Calculated properties

When rhombohedral SiSn (R-3m) (-1% uniaxial strain along [0001]) is calculated with LDA (remark: doubtful), the mean Fermi velocity is 4.496 10⁵ m/s. We ran HSE12s on La2RhPd (P4/mmm) (remark: doubtful) and found that its mean Fermi velocity is 5.012 10⁵ m/s. When orthorhombic CaAu (Cmcm) is calculated with HSE06 (remark: doubtful), the mean Fermi velocity is 5.277 10⁵ m/s. When CuZn2Si (Pmm2) (on the lattice of CuZn2Al) is calculated with LDA (remark: doubtful), the mean Fermi velocity is 8.742 10⁵ m/s. We ran PBEsol on TiSi (P4/mmm) (on the lattice of TiAl) (remark: doubtful) and found that its mean Fermi velocity is 4.378 10⁵ m/s. When trigonal AuAs (P-3m1) is calculated with HSE12s (remark: doubtful), the mean Fermi velocity is 9.234 10⁵ m/s. When hexagonal RuCaAs (P-6m2) is calculated with PBEsol (remark: doubtful), the mean Fermi velocity is 3.408 10⁵ m/s. We ran PBEsol on rhombohedral copper indium telluride (R3m) and found that its mean Fermi velocity is 4.130 10⁵ m/s.